{"formula": "InGaZnO₄ (amorphous)", "case": "In atom (bonded to 4 O and 1 H; to 5 O without the defect; 1.89 Å from the defect) at an O vacancy holding two H (charge +2; as one H on metal and a hydroxyl; the missing O was bonded to 2 In, 1 Ga and 1 Zn; nearest metals In at 2.0 Å, Zn at 2.1 Å, Ga at 2.3 Å, In at 2.8 Å and Zn at 3.2 Å)", "xc": "HSE06 on r²SCAN geometries", "remark": "such values missed their lab check, which had only other elements; a learned potential made the glass", "quadrupole coupling constant C_Q of ¹¹⁵In [MHz]": -123}